Computed values

ZrCo3B2 (space group P6/mmm) by r2SCAN -> maximum local magnetic moment 0.06 μB, saturation magnetisation μ_0M_s 0.03 T, magnitude of the spin polarization at the Fermi level 16 %
YCrTeO6 (space group P-31c) by HSE06 -> maximum local magnetic moment 2.44 μB, saturation magnetisation μ_0M_s 0.00 T, E(lowest non-FM order) − E(FM) -4 meV per magnetic atom
α-Co2P2O7 by r2SCAN+U -> maximum local magnetic moment 2.65 μB, saturation magnetisation μ_0M_s 0.00 T, E(lowest non-FM order) − E(FM) -3 meV per magnetic atom
Pr2ScSi2 (space group P4/mbm) by r2SCAN (remark: 4f moments left out; the magnetic order is undecided) -> maximum local magnetic moment 0.15 μB, saturation magnetisation μ_0M_s 0.04 T, magnitude of the spin polarization at the Fermi level 14 %, E(lowest non-FM order) − E(FM) 4 meV per magnetic atom
Sr4BiV6MoO22 (space group P1) by r2SCAN -> maximum local magnetic moment 1.40 μB, saturation magnetisation μ_0M_s 0.00 T, E(lowest non-FM order) − E(FM) -8 meV per magnetic atom
K3MoCl6 (potassium molybdenum chloride) (space group P21/c) by r2SCAN+U+rVV10 -> maximum local magnetic moment 2.17 μB, saturation magnetisation μ_0M_s 0.00 T, E(lowest non-FM order) − E(FM) -1 meV per magnetic atom
CuMg2V2O8 (space group P21/c) by r2SCAN+U (remark: the magnetic order is undecided) -> maximum local magnetic moment 0.67 μB, saturation magnetisation μ_0M_s 0.08 T, E(lowest non-FM order) − E(FM) 0.0 meV per magnetic atom
InVCl3 (indium vanadium chloride) (space group R-3) by r2SCAN+rVV10 -> maximum local magnetic moment 2.41 μB, saturation magnetisation μ_0M_s 0.00 T, E(lowest non-FM order) − E(FM) -25 meV per magnetic atom
MgNi7S16 (magnesium nickel sulfide) (space group R-3) by r2SCAN -> maximum local magnetic moment 1.34 μB, saturation magnetisation μ_0M_s 0.06 T, E(lowest non-FM order) − E(FM) -86 meV per magnetic atom
Nd2Fe12P7 (neodymium iron phosphide) (space group P-6) by r2SCAN (remark: 4f moments left out; the magnetic order is undecided) -> maximum local magnetic moment 2.88 μB, saturation magnetisation μ_0M_s 0.00 T, magnitude of the spin polarization at the Fermi level 0.00 %, E(lowest non-FM order) − E(FM) -31 meV per magnetic atom
La2Mn3CuGe4 (lanthanum manganese copper germanide) (space group P-4m2) by r2SCAN (remark: the magnetic order is undecided) -> maximum local magnetic moment 3.74 μB, saturation magnetisation μ_0M_s 0.00 T, magnitude of the spin polarization at the Fermi level 0.00 %, E(lowest non-FM order) − E(FM) -34 meV per magnetic atom
Gd4Mo4O11 (gadolinium molybdenum oxide) (space group Pbam) by r2SCAN (remark: the magnetic order is undecided) -> maximum local magnetic moment 6.86 μB, saturation magnetisation μ_0M_s 0.00 T, E(lowest non-FM order) − E(FM) -4 meV per magnetic atom